First-principles data

Task: estimate the DFT (PBEsol) result for the (11-20) face of trigonal PtSeTe [P3m1] (7.8 Å film).
Answer: density of electronic states g(E) within roughly 0.2 eV on either side of the Fermi level 0.663 states/eV per atom